Calculated properties

| Compound | Case | Method | Remark | Result |
|---|---|---|---|---|
| amorphous HfO2 with 6.7 OH/nm² | reaction O-H* + HfCp2Me2 → O-Hf(C5H5)Me2* + CpH (HfCp2Me2 = bis(cyclopentadienyl)dimethylhafnium) at a full inhibitor layer of butanethiol (bound by BuSH + OH* → C4H9S* + H2O; 3.3 per nm²), 1.19 nm² surface unit cell, gas-phase pressure of 10 Pa | transition-state theory on ωB97M-V//r2SCAN+rVV10 | not checked against measurements; a surface atom is drawn up, over an unknown barrier; an unconfirmed saddle; one patch of a glass that a learned potential made; the separated products may be too high; with estimated vibrations | log10 of the net rate per site in s⁻¹, ignoring competing reactions (150 °C) -30.7; log10 of the net rate per site in s⁻¹, ignoring competing reactions (250 °C) -25.3; log10 of the net rate per site in s⁻¹, ignoring competing reactions (350 °C) -21.7 |
| amorphous SiO2 with 4.1 OH/nm² | reaction O-H* + Hf(NMe2)4 → O-Hf(NMe2)3* + HNMe2 (Hf(NMe2)4 = tetrakis(dimethylamido)hafnium) at a full inhibitor layer of benzotriazole (bound by benzotriazole + OH* → C6H4N3* + H2O; 2.1 per nm²), 1.45 nm² surface unit cell, gas-phase pressure of 10 Pa | transition-state theory on optB88-vdW//r2SCAN+rVV10 | not checked against measurements; one patch of a glass that a learned potential made; the slab has a lower form; with estimated vibrations | log10 of the net rate per site in s⁻¹, ignoring competing reactions (150 °C) 1.4; log10 of the net rate per site in s⁻¹, ignoring competing reactions (250 °C) 0.2; log10 of the net rate per site in s⁻¹, ignoring competing reactions (350 °C) -0.5 |
| bare W(110) | reaction SiMe3(NEt2) → C7H18NSi* + H* (by C-H scission; SiMe3(NEt2) = (diethylamino)trimethylsilane), 1.13 nm² cell, gas at 10 Pa | transition-state theory on r2SCAN+rVV10 | this method missed its lab check on sticking probabilities; assumes that the H is carried off | log10 of the net rate per site in s⁻¹, ignoring competing reactions (150 °C) 4.3; log10 of the net rate per site in s⁻¹, ignoring competing reactions (250 °C) 4.3; log10 of the net rate per site in s⁻¹, ignoring competing reactions (350 °C) 4.0; log10 of the net rate per site in s⁻¹, ignoring competing reactions (450 °C) 3.3 |
| hydroxylated ZrO2(-111) in the monoclinic phase, with 4.5 bridging OH/nm² | reaction O-H* + MoCp2H2 → O-MoH(C5H5)2* + H2 (MoCp2H2 = bis(cyclopentadienyl)dihydridomolybdenum), 1.33 nm² surface unit cell, gas-phase pressure of 10 Pa | transition-state theory on rev-vdW-DF2//r2SCAN+rVV10 | this method missed its lab check on sticking probabilities; includes a rearrangement of the surface; with estimated vibrations | log10 of the net rate per site in s⁻¹, ignoring competing reactions (150 °C) -13.9; log10 of the net rate per site in s⁻¹, ignoring competing reactions (250 °C) -11.4; log10 of the net rate per site in s⁻¹, ignoring competing reactions (350 °C) -9.7; log10 of the net rate per site in s⁻¹, ignoring competing reactions (450 °C) -8.4 |